Within DFT-LDA, Zn-site Cu in Hg1 S1 Se1 Zn1 [P3m1, no. 156] (1 in every 9 substituted) is found to have a calculated ε(lowest unoccupied) − ε(highest occupied) of 0.000 eV.
hexagonal gallium mononitride was studied in r²SCAN, where its average high-frequency dielectric constant equals 5.425 and its directionally averaged long-wavelength refractive index equals 2.329. In experiments on it, the electronic permittivity is 5.3 and the refractive index is 2.3 (wurtzite, infrared).
Co1 Fe1 Ni1 [I4mm, no. 107] was studied in SevenNet-0 (machine-learned potential) (remark: doubtful: it relaxed to a cell whose proportions differ from the given one's by over 8%), where its lowest zone-centre optic mode frequency (negative when imaginary) equals 128.4 cm-1.
Hg1 Mg1 S5 Zn3 [Cm, no. 8] was studied in GGA-PBEsol, where its cell length a equals 6.740 Å, its cell length b equals 3.891 Å and its length of lattice vector c equals 16.21 Å.
O-site N in α-quartz silicon(IV) oxide (1 in every 18 substituted) was studied in optB86b-vdW, where its total spin magnetic moment of the cell equals 1 μ_B and its maximum local spin moment equals 0.538 μ_B.
In4Sb3P [P-43m] was studied in GGA-PBE, where its volume per atom equals 33.8 Å3/atom.
Within PBE+D4, the (11-20) surface of In2PSb [R-3m] (6.0 Å film) is found to have an electronic DOS in a window of about ±0.2 eV centered on the Fermi energy of 0.670 states/eV per atom.
Within PBEsol+D3(BJ), the neutral Te vacancy in Ga2 S2 Te1 [I4<sub>1</sub>md, no. 109] (40-atom simulation cell) is found to have a calculated largest gap near E<sub>F</sub> of 1.087 eV and a calculated ε(lowest unoccupied) − ε(highest occupied) of 1.087 eV.